DFT results

Ag₃C₃N₃TeS₂ in Cm, No. 8 | LAK (remark: doubtful: it includes the strain energy of another functional's geometry) | mixing energy relative to AgCNS and AgCNTe in the R3m structure: 1.828 meV/atom